Calculated properties

orthorhombic ordered MgSe$_{0.5}$S$_{0.5}$ (Pmc2$_{1}$, No. 26), 1:1 superlattice | hybrid DFT (HSE06) | mean S–neighbor distance (4 nearest neighbors): 2.459 Å